Crystal, Space group, System, Method, Ead of N using RPBE [eV]
Nd5Se2S2, R-3m, (0001) surface, RPBE, -2.11